Calculated properties

Ba-Ca-Zn-In compound BaCaZnIn [F-43m], Zr_Ca center, 1 out of 8
functional: r2SCAN+D3(BJ)
remark: doubtful
substitution energy E_sub: 1.15 eV

barium rhodium palladium antimonide (BaRhPdSb2), (100)-oriented slab, roughly 9 angstroms thick, using the ordered phase's crystallographic axes, outermost rhodium atoms replaced by nickel
functional: LDA
remark: doubtful
D(E) averaged from about 0.2 eV below to about 0.2 eV above E_F: 0.616 states/eV per atom

germanium disulfide [Fdd2], Rh_Ge center (site 2 of 2), 1 out of 12
functional: PBEsol
net spin magnetization integrated over the cell: 1 μ_B
largest local spin magnetic moment μ_spin: 0.297 μ_B

Ti2Ni [Fd-3m], Pd substituting for Ni, 1 in 8
functional: r2SCAN
a: 11.30 angstrom
mean distance between the dopant and its 12 nearest neighbours: 2.756 angstrom
ΔV/V (per-atom volumes): 1.671 %

ordered ZnS0.8Se0.2 [I-4]
functional: r2SCAN
average volume per atom: 20.1 Å^3/atom

B2 rhodium aluminide, Ge_Rh center, 1 out of 32
functional: PBEsol
D(E) averaged from about 0.4 eV below to about 0.4 eV above E_F: 0.331 states/eV per atom

calcium magnesium selenide (Ca4MgSe5) [R-3m], neutral Mg_Ca center (site 2 of 2), 30-atom cell, μ_i = μ_i(pure element)
functional: MACE-MPA-0 (machine-learned potential)
E_f: 1.79 eV

rubidium hafnium telluride (Rb4HfTe4) [I-42m], (1 1 0) facet, 5.2 Å thick film
functional: r2SCAN
surface energy: 0.22 J/m²